Ba2Al (space group I4/mmm)
functional: r²SCAN
a-axis length: 4.253 Å
c lattice constant: 15.15 Å

Rb₃AuI₂ (100) surface (space group No. 139), 5.1-Å-thick slab
functional: r2SCAN+D4
ionization potential (IP): 5.18 eV

Co₄Ni₃ (100) surface (space group No. 71), 6.1-Å-thick slab
functional: r²SCAN
mean nearest-neighbor separation: 2.352 Å
film thickness measured between the outermost atomic centers: 4.675 Å
shortest interatomic distance: 2.295 Å

ilmenite-type LN
functional: evGW0@r2SCAN
computed largest energy gap near the Fermi level: 6.143 eV
computed gap between the highest occupied and lowest unoccupied levels: 6.143 eV
experiment: LiNbO3 (R3c): band gap = 4.0 eV (approximate)